First-principles data

sulfur dopant replacing germanium at site 3 of atomic plane 1 (coordinated by 2 Ge and 2 Si) at the interface between Si0.5Ge0.5 and amorphous Ti0.50(Si,Ge)0.50, sample 7 / PET-MAD (a learned potential, unrelaxed) / segregation energy E_seg from the bulk: -0.586 eV